Simulation summary

Calculations on an O atom (neighbours Ga at 1.89 Å (which has 4 O), Zn at 1.95 Å (3 O), Zn at 2.08 Å (4 O), In at 2.20 Å (6 O); 2.5 Å from the defect) at interstitial H (charge 0; as H on metal; nearest metals Zn at 1.7 Å, Zn at 1.9 Å, In at 2.7 Å, Ga at 2.9 Å and Ga at 3.1 Å) in amorphous InGaZnO4 generated with a cooling rate of 270 K/ps with HSE06 on r²SCAN geometries (remark: a learned potential made the glass; the structure isn't a minimum in HSE06; this form is never the stable one in HSE06) yield a spin-up minus spin-down s-electron count in the atomic PAW sphere of 0.002 electrons and a p component of the local spin magnetization in the PAW sphere of 0.062 electrons.